Calculated properties

Q: What does GLLB-SC give for ordered Ba₀.₅Sr₀.₂₅Ca₀.₂₅S [P2/m]?
A: The orientationally averaged effective hole mass (harmonic average) is 0.766 m_e.

Q: What does r2SCAN meta-GGA give for Rh₂PuSi₂ [I4/mmm] (remark: not the ground state; doubtful: the cells may be in different spin or electronic states, so their differences needn't come from the stated change)?
A: The density of states within about 0.2 eV of the Fermi energy is 0.861 states/eV per atom, the spin polarization near the Fermi level is 54.79 % and the maximum local spin moment is 5.053 Bohr magnetons.